First-principles data

Crystal, Space group, System, Theory, Magnetic moment of Na at the transition state [μB], Relaxation volume at the saddle point [Å3], d_min(Na-Al) at the TS [Å]
Al, Fm-3m, "Na migration by the vacancy mechanism, on Al's site, paired with a vacancy of Al", r²SCAN, 0, 10.0, 2.83